Simulation summary

[r2SCAN] ZrNbC2 [R-3m], (11-20) surface, 8.0 Å film: E_surf = 3.2 J/m^2